DFT results

According to HSE06, a neutral Al-on-Cu antisite in Rh2PtCuAl8 [C222] (48-atom cell) has a D(E) averaged from about 0.4 eV below to about 0.4 eV above E$_F$ of 0.341 states/eV per atom. According to LDA, the (110) surface of NiAgAl2 [P4/mmm] (6.1 Å film) has a WF of 4.8 eV. According to optPBE-vdW, delta-Pd$_2$Al$_3$ (11-20) (6.3 Å thick) has a surface energy per unit area of 1.4 J/m2. At the optB86b-vdW level, neutral interstitial Sb ($\mathrm{Sb_{i}}$) in In$_7$AsSb$_6$ [No. 119] (28-atom supercell, referenced to the pure elements) (remark: doubtful: it includes the strain energy of another functional's geometry) shows a formation energy E$_f$ of 1.9 eV. According to PBEsol, Ta$_2$MoWN$_2$ [No. 99] has a volume of 12 Å³ per atom. According to HSE06, a film, in (010) orientation, of Pd$_3$Te$_2$ (approximately 11 Å thick, with Se on the outermost Te sites) has a theoretical bandgap of 0.0 eV. At the r2SCAN+D3(BJ) level, a two-dimensional structure of magnesium molybdate [No. 15] (1-layer-thick film) shows a heat of formation of -2.4 eV atom⁻¹. At the HISS level, a Zn-for-Ni substitution ($\mathrm{Zn_{Ni}}$) (site 3 of 4) in Fe$_2$Pt$_5$Ni$_7$ [No. 123] (14.3% Zn-doped) shows a D(E) averaged from about 0.4 eV below to about 0.4 eV above E$_F$ of 0.299 states/eV per atom, a spin polarisation in the vicinity of the Fermi level of -35.56 %, a total magnetic moment per cell of 14.55 Bohr magnetons and a maximum local spin moment of 3.489 Bohr magnetons. According to PBEsol, Ta3FeS6 [P6322] has an a-axis lattice constant of 5.662 Å and a cell parameter along the c axis of 11.44 Å. As measured, it has a = 5.739, c = 12.289 Å (ordered 2s-NbS2 superstructure, X-ray powder diffraction). At the HSE06 level, a neutral vacancy on the P sublattice ($\mathrm{V_{P}}$) (site 2 of 4) in ordered AlP$_{0.75}$As$_{0.25}$ [No. 38] (cell size N$_{atoms}$ = 32) (remark: doubtful: the cells may be in different spin or electronic states, so their differences needn't come from the stated change) shows a theoretical width of the largest electronic gap close to E$_F$ of 1.253 eV, a total magnetic moment per cell of 0.000 Bohr magnetons and a maximum local spin moment of 0.000 Bohr magnetons. According to r2SCAN+SOC, Ag$_3$Au$_3$Cu [No. 44] (remark: doubtful: it includes the strain energy of another functional's geometry) has a heat of formation of 0.0 eV atom⁻¹. At the PBEsol level, Hf$_2$TaW$_3$Sn$_2$ [No. 8] shows a heat of formation of -0.1 eV atom⁻¹.